Computed values

## p-OSG (SiCOH) with 2 CH3 per 3 Si (cell composition Si$_{27}$C$_{18}$O$_{45}$H$_{54}$), reaction Si-CH3 + HCl → Si-Cl + CH4 of one molecule with one Si-CH3 bond, one site picked for a low-lying product, d(Si–C) = 1.84 Å, attacked Si bound to 3 O + 1 C, leaving C to 3 H + 1 Si, ∠Si–C–X = 110°, 111°, 111°
PBE0-D3(BJ) on r2SCAN+rVV10 geometries results
remark: the glass is a bond-switching model
calculated HOMO–LUMO gap at Γ of the initial molecule-free cell: 7.77 eV
calculated Γ–Γ gap of the periodic cell at the reactant-complex geometry: 7.74 eV
calculated Γ-point band gap of the cell at the transition state: 6.23 eV
calculated band gap E$_g$ of the simulation cell (Γ point, product): 7.85 eV

## glassy Al$_2$O$_3$, reaction Al-O + HBr → Al-Br + H-O of one molecule with one Al-O bond, one bond chosen for a low-lying TS, d(Al–O) = 1.77 Å, ∠Al–O–Al = 91° and 138° from this bond, 4 O on the attacked Al, 3 Al on the leaving O
PBE0-D3(BJ) on r2SCAN+rVV10 geometries results
remark: a learned potential made the glass
calculated HOMO–LUMO gap at Γ of the initial molecule-free cell: 6.23 eV

## hydrogenated amorphous silicon carbonitride (SiCN:H) with 39% H (modelled as Si36N22C28H54), reaction Si-N + HBr → Si-Br + H-N of one molecule with one Si-N bond, at one 1.77 Å bond picked as typical, with the attacked Si bonded to 1 N and 3 C, and the leaving N to 3 Si at angles of 113° and 119° to the bond
PBE0-D3(BJ) on r2SCAN+rVV10 geometries results
remark: the glass is a bond-switching model
calculated HOMO–LUMO gap at Γ of the initial molecule-free cell: 5.49 eV
calculated band gap E$_g$ of the simulation cell (Γ point, product): 5.15 eV

## amorphous Ta2O5, reaction Ta-O + HF → Ta-F + H-O of one molecule with one Ta-O bond, at one 2.07 Å bond picked as typical, with the attacked Ta bonded to 6 O, and the leaving O to 3 Ta at angles of 106° and 106° to the bond
r2SCAN+rVV10 results
remark: a learned potential made the glass; the attacked bond doesn't fully break; a higher saddle may lie on the way
calculated Γ-point band gap of the cell at the transition state: 3.65 eV

## glassy TiO$_2$, reaction Ti-O + H2 → Ti-H + H-O of one molecule with one Ti-O bond, one bond chosen for a low-lying TS, d(Ti–O) = 1.87 Å, ∠Ti–O–Ti = 101° and 124° from this bond, 5 O on the attacked Ti, 3 Ti on the leaving O
r2SCAN+rVV10 results
remark: a learned potential made the glass; reducing the cations instead may be far more favourable; the attacked bond doesn't fully break
calculated Γ-point band gap of the cell at the transition state: 2.94 eV
calculated band gap E$_g$ of the simulation cell (Γ point, product): 2.85 eV

## BSG dielectric containing four boron atoms per 15 silicon atoms (represented by Si$_{30}$B$_8$O$_{72}$), reaction B-O + NH3 → B-NH2 + H-O of one molecule with one B-O bond, single site chosen for a low-energy product: bond length 1.37 Å, B under attack with 3 O neighbors, departing O with 2 B neighbors and a bond angle of 130°
PBE0-D3(BJ) on r2SCAN+rVV10 geometries results
remark: the glass is a bond-switching model
calculated HOMO–LUMO gap at Γ of the initial molecule-free cell: 8.28 eV
calculated Γ–Γ gap of the periodic cell at the reactant-complex geometry: 7.52 eV
calculated Γ-point band gap of the cell at the transition state: 6.81 eV
calculated band gap E$_g$ of the simulation cell (Γ point, product): 7.05 eV

## glassy MgAl$_2$O$_4$, reaction Mg-O + H2O → Mg-OH + H-O of one molecule with one Mg-O bond, one Mg–O bond (1.97 Å, chosen for a low saddle-point energy), Mg under attack 5-fold coordinated by O, leaving O shared by 1 Al and 2 Mg at 94° and 137° to the bond
PBE0-D3(BJ) on r2SCAN+rVV10 geometries results
remark: a learned potential made the glass; the molecule falls apart with no barrier; the attacked bond doesn't fully break
calculated band gap E$_g$ of the simulation cell (Γ point, product): 5.85 eV

## SiN:H (amorphous, H content 20 at.%, model Si$_{44}$N$_{62}$H$_{26}$), reaction Si-N + H2 → Si-H + H-N of one molecule with one Si-N bond, one representative bond, d(Si–N) = 1.71 Å, forming ∠Si–N–Si = 111° and 131°, attacked Si bound to 4 N, leaving N to 3 Si
PBE0-D3(BJ) on r2SCAN+rVV10 geometries results
remark: the glass is a bond-switching model; the attacked bond doesn't fully break
calculated band gap E$_g$ of the simulation cell (Γ point, product): 5.81 eV

## Si$_{32}$P$_4$O$_{74}$ supercell representing PSG with Si/P = 8, reaction Si-O + HBr → Si-Br + H-O of one molecule with one Si-O bond, single site chosen for a low-energy product: bond length 1.63 Å, Si under attack with 4 O neighbors, departing O with 2 Si neighbors and a bond angle of 137°
PBE0-D3(BJ) on r2SCAN+rVV10 geometries results
remark: the glass is a bond-switching model
calculated HOMO–LUMO gap at Γ of the initial molecule-free cell: 7.93 eV
calculated Γ–Γ gap of the periodic cell at the reactant-complex geometry: 7.38 eV
calculated Γ-point band gap of the cell at the transition state: 5.80 eV
calculated band gap E$_g$ of the simulation cell (Γ point, product): 7.42 eV

## glassy HfO$_2$, reaction Hf-O + H2O → Hf-OH + H-O of one molecule with one Hf-O bond, breaking one 1.92 Å bond picked so that both TS and product lie low in energy, where the target Hf has 7 bonds to O and the outgoing O has 2 to Hf meeting at 113°
PBE0-D3(BJ) on r2SCAN+rVV10 geometries results
remark: a learned potential made the glass
calculated HOMO–LUMO gap at Γ of the initial molecule-free cell: 6.44 eV
calculated Γ–Γ gap of the periodic cell at the reactant-complex geometry: 6.50 eV

## amorphous Ta3N5, reaction Ta-N + HF → Ta-F + H-N of one molecule with one Ta-N bond, at one 2.08 Å bond picked for a low transition state, with the attacked Ta bonded to 6 N, and the leaving N to 3 Ta at angles of 90° and 100° to the bond
PBE0-D3(BJ) on r2SCAN+rVV10 geometries results
remark: a learned potential made the glass; the molecule falls apart with no barrier; the attacked bond doesn't fully break
calculated band gap E$_g$ of the simulation cell (Γ point, product): 3.04 eV

## Si$_{28}$B$_6$P$_4$O$_{75}$ glass (a borophosphosilicate with Si, B and P in the atomic proportions 14:3:2), reaction B-O + HCl → B-Cl + H-O of one molecule with one B-O bond, one bond selected for low product energy, r = 1.35 Å, CN(attacked B) = 3 O, CN(leaving O) = 1 B + 1 Si, angle at the leaving atom 134°
PBE0-D3(BJ) on r2SCAN+rVV10 geometries results
remark: the glass is a bond-switching model; the attacked bond doesn't fully break
calculated Γ-point band gap of the cell at the transition state: 6.96 eV
calculated band gap E$_g$ of the simulation cell (Γ point, product): 7.55 eV